Calculated properties

| crystal | space group | system | theory | remark | result |
|---|---|---|---|---|---|
| trigonal SrCa2P2 | P-3m1, trigonal | - | SevenNet-l3i5 (machine-learned potential) | - | heat of formation -1.1 eV atom⁻¹ |
| tetragonal Ag2InGaTe4 | I-4, tetragonal | under 4 GPa pressure | PET-OMat-S (machine-learned potential) | without LO-TO splitting | highest phonon wavenumber at q = 0 (without LO–TO splitting) 209 cm-1 |
| trigonal PdAuIn2 | P-3m1, trigonal | +3% biaxial strain parallel to (0001) | DFT-LDA | - | lowest optical phonon frequency at Γ (imaginary shown as negative) 86.67 cm-1 |
| monoclinic Pt8SnGe | C2/m, monoclinic | - | HSE03 | - | V/N 17 A^3/atom |
| zinc-blende gallium(III) antimonide | - | +1.5% biaxial strain parallel to (110) | DFT-LDA | - | strain energy 4.451 meV/atom; average in-plane normal stress (+ tensile, − compressive) 1.681 GPa |
| rhombohedral SnGe3S2Se2 | R3m, rhombohedral | - | DFT (PBEsol) | - | shear modulus (VRH average) 31.55 GPa; E_Hill 77.95 GPa; C11 111.1 GPa; C12 25.33 GPa; C13 32.67 GPa; C33 56.88 GPa |
| tetragonal FeNi2MgN | P4/mmm, tetragonal | - | PBEsol+SOC | - | density of states N(E) averaged over approximately E_F ± 0.2 eV 1.049 states/eV per atom; maximum local spin moment 1.766 μ_B; largest orbital moment magnitude on any atom 0.096 μ_B |
| tetragonal NbW3 | P4/mmm, tetragonal | - | DFT (PBEsol) | - | V/N 16 A^3/atom |
| half-Heusler TiIrAs | - | +1% biaxial strain parallel to (001) | vdW-DF-C09 | - | strain energy 2.137 meV/atom; average in-plane normal stress (+ tensile, − compressive) 2.036 GPa |
| TlInS | Cmcm | -1.6% biaxial strain in the (001) plane | DFT (PBEsol) | - | density of states N(E) averaged over approximately E_F ± 0.2 eV 0.200 states/eV per atom; strain energy 3.761 meV/atom; average in-plane normal stress (+ tensile, − compressive) -1.498 GPa |
| Rb2V2BrCl5 | Amm2 | - | HSE03 | not the ground state; doubtful: it relaxed to a cell whose proportions differ from the given one's by over 8% | net magnetization 0.6 μB per atom |
| hexagonal Ti2Zn | P-62m, hexagonal | - | DFT-LDA | - | density of states N(E) averaged over approximately E_F ± 0.2 eV 1.368 states/eV per atom |
| BaLaAu2Sn2 | P-3m1 | +1.5% uniaxial strain along [0001] | r2SCAN meta-GGA | - | mean strain normal to the load axis -0.368 % |
| CaPbC4N4S4 | C2 | - | HSE06 hybrid DFT | without LO-TO splitting | highest phonon wavenumber at q = 0 (without LO–TO splitting) 2152 cm-1 |
| cubic FeCo2Pb | Fm-3m, cubic | - | DFT (PBEsol) | - | incompressibility 161 GPa |
| cubic NbRuBi | F-43m, cubic | - | DFT (PBEsol) | - | total (electronic + ionic) dielectric constant 41 |
| hexagonal Nb4SiC2P | P-6m2, hexagonal | - | PET-OMAD-S (machine-learned potential) | - | lowest optical phonon frequency at Γ (imaginary shown as negative) 113.9 cm-1 |
| orthorhombic silicon(IV) sulfide | - | - | HSE06+D3 | - | largest S–ligand distance in the first coordination shell 2.126 Å |
| rhombohedral GeBi2SeTe3 | R3m, rhombohedral | +2.4% biaxial strain parallel to (11-20) | HSE06 hybrid DFT | - | calculated electronic band gap 0.2 eV |
| rhombohedral Sc2YAl2N5 | R-3m, rhombohedral | - | PET-MAD-S 1.6 (machine-learned potential) | - | V/N 11 A^3/atom |
| cubic CdHe2HfF6 | Fm-3m, cubic | - | DFT (PBEsol) | doubtful | harmonic mean of the directional hole effective masses 0.968 mₑ |
| tetragonal W3Mo3Ru2 | P-4m2, tetragonal | - | PET-OMat-S (machine-learned potential) | - | lowest optical phonon frequency at Γ (imaginary shown as negative) 80.80 cm-1 |
| trigonal GePb2Te3 | P-3m1, trigonal | - | vdW-DF3-opt1 | - | calculated electronic band gap 0.6 eV |
| orthorhombic Zr5Si | Cmmm, orthorhombic | - | HSE06 hybrid DFT | - | V/N 21 A^3/atom |